{"compound": "CoSn2", "space_group": "No. 140", "method": "GGA-PBEsol", "lowest zone-centre optic mode frequency (negative when imaginary) [cm-1]": 104.4}